monoclinic BiInK2S4 [P2/m] by DFT (r2SCAN) -> r2SCAN band gap without spin-orbit coupling 1.74 eV
monoclinic CeO5U [C2/c] by DFT (r2SCAN) -> r2SCAN band gap without spin-orbit coupling 1.77 eV